Simulation summary

PBEsol gives CoSi2 (cobalt disilicide) (space group C2/m) a mean distance between the Si site and its first-shell neighbors of 2.427 Å.

r2SCAN gives Sr3Ca3Si10 (space group C2) a mean distance between the Si site and its first-shell neighbors of 3.038 Å.

r2SCAN predicts that Si3C4 (space group C2/m) has a mean distance between the Si site and its first-shell neighbors of 1.887 Å.

PBEsol gives AuAgSi4P4 (space group P2/c) a mean distance between the Si site and its first-shell neighbors of 2.279 Å.

r2SCAN gives Pd3Pt3Si8 (space group P2/m) a mean distance between the Si site and its first-shell neighbors of 2.549 Å.

PBEsol predicts that ScSi2 (space group C2/m) has a mean distance between the Si site and its first-shell neighbors of 2.416 Å.

HSE06 gives titanite-type CaSi2O5 a mean distance between the Si site and its first-shell neighbors of 1.731 Å.

r2SCAN gives Ge2SiC2 (space group C2/m) a mean distance between the Si site and its first-shell neighbors of 1.971 Å.